First-principles data

With HISS+SOC, we obtain for Ta5Ru (space group #65) (+4.5% shear, axes [010] and [100]) a density of states N(E) averaged over approximately EF ± 0.2 eV of 0.587 states/eV per atom, an energy relative to the unstrained structure of 7.524 meV atom⁻¹ and a shearing stress of 3.305 GPa.

With WC, we obtain for a sheet of Ge2S3Te (+1.6% biaxial strain in its plane) a density of states N(E) averaged over approximately EF ± 0.2 eV of 0.235 states/eV per atom.

With r²SCAN, we obtain for Cu3Al5 (space group #12) a crystal density of 4.846 g/cm³, an average nearest-neighbor distance of 2.570 Å, a lattice parameter a of 11.34 Å, a b of 2.769 Å, a lattice parameter c of 8.761 Å and a conventional-cell β of 125.8 deg.

With LDA, we obtain for cubic perovskite lithium tantalate a polycrystalline Poisson's ratio ν (Hill average) of 0.284, an isotropic aggregate VP of 7.500 km s⁻¹, a polycrystalline shear wave velocity of 4.118 km s⁻¹ and a Debye characteristic temperature from elastic data of 597.6 K. Experiment gives LiTaO3 (R3c) a longitudinal speed of sound of 6.2 km/s (single crystal), a transverse speed of sound of 3.6 km/s and a Debye temperature of 452 K (diffraction, tantalum-rich crystal, X-ray Debye-Waller factor). Experiment gives LiTaO3 (trigonal, R3c) a Poisson's ratio of 0.207 (298 K, Hill average of single-crystal elastic constants).